DFT results

Compound  Space group  Functional  Width of the energy range where the principal components of Re ε differ in sign [eV]  avg. Im ε_inter for λ from 800 to 2500 nm
BaAu6Sn4  P-6  r²SCAN  0.00  65